DFT results

formula  symmetry  system  theory  theoretical bandgap [eV]
Pt₃Ni₃Mo₂  R3̄m  1/1 SL  rev-vdW-DF2  0.00
Mg₂SiGeO₆  C2/m  1/1 SL  MN12-L  5.03